## CsSe₃ [P1̄], under uniaxial strain of +2.4% in the [001] direction
GGA-PBEsol results
hole mass (harmonic mean over directions): 1.908 m_e

## TiMoCo₁₀ [R3̄]
GGA-PBEsol results
volume: 10.9 Å³/atom

## MgCdMn₂Te₄ [R3m]
r²SCAN results
remark: not the ground state
elastic Debye temperature: 174.2 K

## AuNi₄ [Immm]
BEEF-vdW results
remark: doubtful: it includes the strain energy of another functional's geometry
energy of formation: 0.10 eV/atom

## oxygen [P4₂/mnm], pressurized to 4.5 GPa
rVV10 results
net moment: 1.00 μB/atom

## Hf2Pd2GaBi [P-4m2]
GW (G0W0 from HSE06) results
calculated band gap: 0.55 eV

## CaNi₂AlSi [I4̄m2], constrained to the CaNi₂AlGa lattice
BEEF-vdW results
density of states within about 0.2 eV of the Fermi level: 0.614 states/eV per atom

## SrMg₃PbN₄ [Cm], under uniaxial strain of -1.5% in the [001] direction
r²SCAN results
hole mass (harmonic mean over directions): 2.165 m_e
energy relative to the unstrained cell: 1.821 meV/atom
uniaxial stress, positive in tension: -2.367 GPa

## IrPt₄Ni₃ [I4/mmm]
MACE-MPA-0 (machine-learned potential) results
elastic constant C44: 116.0 GPa
Poisson's ratio (Hill average): 0.336
longitudinal speed of sound in a polycrystal: 4.594 km/s
transverse speed of sound in a polycrystal: 2.285 km/s
elastic Debye temperature: 317.8 K

## AgCu₂S₂O₁₀ [C2/m], under uniaxial strain of -3% in the [010] direction
GGA-PBEsol results
refractive index at 589 nm: 1.023
extinction coefficient at 589 nm: 0.728
refractive index at 193 nm: 2.053
extinction coefficient at 193 nm: 0.223

## bismuth sulfide [P2₁/m]
r²SCAN results
bulk modulus: 22 GPa
experiment: Bi2S3 (Pnma): bulk modulus = 36.6 GPa

## CuAgSbO₃ [Pc], pressurized to 5 GPa
HSE results
remark: doubtful
hole mass (harmonic mean over directions): 2.854 m_e

## LaPt2Ga2 [P4/nmm]
GGA-PBEsol results
density of states within about 0.2 eV of the Fermi level: 0.693 states/eV per atom

## Ge₄SeS₃ [P1]
rev-vdW-DF2 results
energy relative to the Cm order: -0.540 meV/atom

## VMo₅ZrN₇ [R3m]
r²SCAN results
remark: doubtful
net moment: 0.06 μB/atom

## gamma′-AlCo₃
GGA-PBEsol results
remark: doubtful
volume: 11.0 Å³/atom

## V2RhPt [P4/mmm]
HISS results
density of states within about 0.2 eV of the Fermi level: 0.625 states/eV per atom
mean Fermi velocity: 5.492 10⁵ m/s

## HfSi₅N₈ [I4̄], +1% biaxial strain parallel to (001)
G0W0+BSE results
binding energy of the lowest direct exciton: 0.450 eV
refractive index at 589 nm with excitons: 2.292

## Au₂AlGaO₄ [R3̄m]
LDA results
remark: doubtful: the gap is so narrow that the bands may be inverted
mean electron mass: 0.48 m_e

## Sb₂Se₂Te [R3̄m], under uniaxial strain of -2% in the [0001] direction
r2SCAN+D3(BJ) results
energy relative to the unstrained cell: 1.145 meV/atom
uniaxial stress, positive in tension: -0.652 GPa

## MnPd4Ni [P-1]
r²SCAN results
density of states within about 0.4 eV of the Fermi level: 0.716 states/eV per atom
spin polarisation near the Fermi level: -37.89 %
largest spin moment on one atom: 4.231 μB

## trizinc diantimonide [R3̄c]
r²SCAN results
density of states within about 0.2 eV of the Fermi level: 0.064 states/eV per atom
energy relative to the C2/m structure: 79.18 meV/atom

## Sr₂RuFeO₆ [C2/m], uniaxial ε_[100] = +1%, ε⊥ = 0
r²SCAN results
remark: doubtful: two programs disagree under PBEsol
net moment: 0.80 μB/atom

## LiSc2BiO6 [R3], -0.75% biaxial strain in the (0001) plane
HSE results
lattice constant a: 5.315 Å
lattice constant c: 14.46 Å
density: 5.661 g/cm³
mean distance to the nearest neighbour: 2.052 Å
shortest distance from Li to its first shell of neighbours: 2.071 Å
longest distance from Li to its first shell of neighbours: 2.071 Å

## RuPt6Ni [P4/mmm]
GGA-PBEsol results
density of states within about 0.2 eV of the Fermi level: 1.572 states/eV per atom
spin polarisation near the Fermi level: -8.92 %
shear modulus (Hill average): 104.0 GPa
Young's modulus (Hill average): 278.3 GPa
elastic constant C11: 397.7 GPa
elastic constant C12: 227.4 GPa

## MoRu [R-3m]
rSCAN results
density of states within about 0.2 eV of the Fermi level: 0.986 states/eV per atom
mean Fermi velocity: 5.693 10⁵ m/s

## In₃Al₃P₄As₂ [P3m1], +2% biaxial strain parallel to (0001)
MS0 results
hole mass (harmonic mean over directions): 0.269 m_e
energy relative to the unstrained cell: 9.016 meV/atom
mean in-plane stress, positive in tension: 3.043 GPa

## CsHgNO₃Cl₂ [P6₃/mmc]
LAK results
mean electron mass: 0.99 m_e

## Mn₂VO₅ [C2/c]
r²SCAN results
calculated gap between filled and empty bands at the mesh's k-points, which can be wider than the band gap (0 if under 0.1 eV): 0.00 eV

## Hf₄Ir [Ibam]
vdW-DF-cx results
calculated band gap: 0.00 eV

## CrIr₇ [Fm3̄m], +1.5% biaxial strain parallel to (111)
r²SCAN results
density of states within about 0.2 eV of the Fermi level: 0.799 states/eV per atom
spin polarisation near the Fermi level: 19.23 %
largest spin moment on one atom: 2.789 μB
orbital moment of the most magnetic element: 0.056 μB
energy relative to the unstrained cell: 14.76 meV/atom
mean in-plane stress, positive in tension: 10.70 GPa

## LiBi₂NbO₆ [R3]
MACE-MPA-0 (machine-learned potential) results
lowest optical phonon at the zone centre (negative if imaginary): 74.65 cm⁻¹